DFT results

formula & space group & system & method & remark & result \\
\hline
BeCdSn2P4 & #82 & at 300 K & r2SCAN & - & frequency below which phonons contribute 50% of κ$_{L}$ in 100 nm grains 63 cm^-1; frequency below which phonons contribute 90% of κ$_{L}$ in 100 nm grains 117 cm^-1 \\
monoclinic wolframite scandium niobate & - & - & r2SCAN & - & one-dimensional r.m.s. amplitude of vibration of scandium atoms at 0 K 0.042 Å; one-dimensional r.m.s. amplitude of vibration of niobium atoms at 0 K 0.032 Å; one-dimensional r.m.s. amplitude of vibration of oxygen atoms at 0 K 0.055 Å \\
Cu2ZnSiSeS3 & Cm & - & r2SCAN & - & elastic stiffness constant C$_{44}$ 50.5 GPa; elastic stiffness constant C$_{55}$ 48.5 GPa; elastic stiffness constant C$_{66}$ 23.0 GPa; elastic stiffness constant C$_{15}$ -0.7 GPa; elastic stiffness constant C$_{25}$ -0.6 GPa; elastic stiffness constant C$_{35}$ -0.3 GPa \\
BaSi$_{7}$N$_{10}$ & Pc, #7 & - & r2SCAN & - & F$_{vib}$(50 K) 108 meV per atom; F$_{vib}$(100 K) 107 meV per atom; F$_{vib}$(200 K) 102 meV per atom; F$_{vib}$(298 K) 92 meV per atom; F$_{vib}$(600 K) 35 meV per atom; F$_{vib}$(1000 K) -91 meV per atom \\
Ba$_{2}$Te$_{3}$ & P$\bar{1}$, #2 & - & r²SCAN+rVV10 & without LO-TO splitting & maximum zone-center phonon frequency (no LO-TO splitting) 117 cm^-1 \\
InB$_{5}$O$_{10}$H$_{2}$ & C2, #5 & electrons & HSE06+SOC & - & (PF/τ)_max (300 K) 3.7 ×10¹⁰ W/(m K² s); (PF/τ)_max (600 K) 6.6 ×10¹⁰ W/(m K² s); (PF/τ)_max (900 K) 6.8 ×10¹⁰ W/(m K² s) \\
monoclinic CsO8P2Ta & C2/m & holes in the valence band & HSE06+SOC & The holes are so heavy that they may hop rather than move in bands, which the calculation assumes & (PF/τ)_max (300 K) 7.4 ×10¹⁰ W/(m K² s); (PF/τ)_max (600 K) 9.6 ×10¹⁰ W/(m K² s); (PF/τ)_max (900 K) 10 ×10¹⁰ W/(m K² s) \\
AgYBaSe$_{2}$S & Cmcm, #63 & temp. 600 K & r²SCAN+rVV10 & - & wavenumber below which vibrational modes carry 50% of the heat current 40 cm^-1; wavenumber below which vibrational modes carry 90% of the heat current 112 cm^-1 \\
UNa$_{5}$O$_{6}$ & C2/m, #12 & - & r2SCAN & - & one-dimensional r.m.s. amplitude of vibration of sodium atoms at 298 K 0.123 Å; one-dimensional r.m.s. amplitude of vibration of uranium atoms at 298 K 0.069 Å; one-dimensional r.m.s. amplitude of vibration of oxygen atoms at 298 K 0.095 Å \\
Ge2O3F2 & P-1 & - & r2SCAN & - & Ge-projected mean phonon frequency 281 cm^-1; O-projected mean phonon frequency 533 cm^-1; F-projected mean phonon frequency 340 cm^-1 \\
Pb$_{2}$C$_{2}$O$_{4}$Cl$_{2}$ & C2/m, #12 & holes & r²SCAN+SOC & - & Seebeck coefficient at 600 K and a carrier concentration of 1e+18 cm⁻³ 793 μV K⁻¹; Seebeck coefficient at 600 K and a carrier concentration of 1e+19 cm⁻³ 595 μV K⁻¹; Seebeck coefficient at 600 K and a carrier concentration of 1e+20 cm⁻³ 397 μV K⁻¹; Seebeck coefficient at 600 K and a carrier concentration of 1e+21 cm⁻³ 202 μV K⁻¹ \\
Cs6Cr2O7 & P21/c & - & r²SCAN+U and HSE06 & - & high-frequency dielectric constant ε$_{∞}$ 3.15; ionic dielectric constant 8.08; refractive index 1.78; birefringence Δn 0.010; sub-bandgap reflectance 0.078; optical polarizability 35.0 Å³ per formula unit \\